Calculated properties

DFT-r2SCAN gives ZrPtAg (I4mm) an unscreened Drude plasma energy of 4.29 eV, a lowest unscreened intraband plasma energy over electric-field directions of 4.12 eV, a lowest plasmon energy ħω_pl of 11.49 eV, an interband transition threshold of 0.74 eV, an αs (opaque sample) of 53 % and a visible transmittance T_vis at a film thickness of 10 nm of 26 %.
r2SCAN+rVV10 gives Cu2FeInTe4 (No. 82) a magnetization M of 0.00 μB/atom.
r2SCAN+rVV10 gives C17H18N4S (No. 2) an electron effective mass at 20° from the normal to the ac plane of 1.3 m₀, a conduction-band effective mass at 9° from the normal to the (001) plane of 3.5 m₀ and an electron effective mass in a direction tilted 19 degrees from the a axis of 10 m₀.
DFT-r2SCAN predicts that CePH (No. 194) has a per-atom electron population of the occupied Ce(5d) states of 2.4, a per-atom electron population of the occupied Ce(4f) states of 1.0, a DOS-weighted average of E − E_VBM over occupied Ce 4f states of -0.68 eV, a per-atom electron population of the occupied P(3p) states of 3.5, a DOS-weighted average of E − E_VBM over occupied P 3p states of -1.27 eV and a per-atom electron population of the occupied H(1s) states of 1.0.
r2SCAN+rVV10 gives ThSb (Pm-3m) a mean Th Bader volume of 25.4 Å^3 and a mean Sb Bader volume of 32.0 Å^3.
DFT-r2SCAN gives TbPdSn (No. 62) a mean Tb Bader volume of 17.9 Å^3, a mean Pd Bader volume of 23.7 Å^3 and a mean Sn Bader volume of 24.7 Å^3.
r2SCAN+rVV10 predicts that Rb4Al2S5 (Pna21) has a per-atom electron population of the occupied Rb(4p) states of 6.0, a DOS-weighted average of E − E_VBM over occupied Rb 4p states of -10.14 eV, a per-atom electron population of the occupied Al(3p) states of 1.7, a per-atom electron population of the occupied S(3p) states of 5.1 and a DOS-weighted average of E − E_VBM over occupied S 3p states of -1.31 eV.
DFT-r2SCAN gives NiPtZn3Sn2 (No. 194) an unscreened Drude plasma energy of 5.67 eV, a lowest unscreened intraband plasma energy over electric-field directions of 4.83 eV, a lowest plasmon energy ħω_pl of 14.09 eV, an αs (opaque sample) of 38 %, a visible transmittance T_vis at a film thickness of 10 nm of 20 % and a hyperbolic spectral bandwidth Δ(ħω) of 0.00 eV.
DFT-HSE06 gives LiNiOF2 (P21/c) a computed direct band gap of 4.83 eV.
r2SCAN+rVV10 gives CrSiTe3 (No. 148) an average Cr Bader charge of 1.02 e, an average Si Bader charge of 0.64 e and an average Te Bader charge of -0.55 e.
r2SCAN+rVV10 gives Fr2PuBr6 (No. 164) a magnetization M of 0.00 μB/atom.
DFT-r2SCAN gives Sc12Cu5Bi (Immm) a ħω_p of 1.27 eV, a √⟨v_F²⟩ of 1.39 ×10⁵ m/s, a ρ0λ product of 47.4 ×10⁻¹⁶ Ω m², a minimum plasma frequency of 1.06 eV, a maximum plasma energy ħω_p of 1.42 eV and a ρλ product along the best axis of 40.9 ×10⁻¹⁶ Ω m².
DFT-r2SCAN predicts that ZrNbSi (No. 139) has an interband contribution to ε2 at 3 eV of 17 and an interband contribution to ε2 at 5 eV of 9.6.
DFT-r2SCAN predicts that La2MgIr4Sn3 (No. 115) has a real part of the dielectric constant at a wavelength of 633 nm of 6.1 and an imaginary part of the dielectric constant at a wavelength of 633 nm of 19.
r2SCAN shifted to the HSE06 gap gives BaAlH5 (No. 33) an E_onset (direct absorption, α = 1/μm) of 3.86 eV, a computed onset–gap separation (E_onset − E_gap) of 0.21 eV, an E_onset (direct absorption, α = 10/μm) of 4.64 eV, an α at 589 nm (direct transitions only) of 0.00 per μm and an ideal solar cell efficiency for a 0.5 μm thick absorber with direct absorption only of 0.2 %.
DFT-r2SCAN gives La6CuAg (No. 139) a resistivity × MFP, worst axis of 111 ×10⁻¹⁶ Ω m².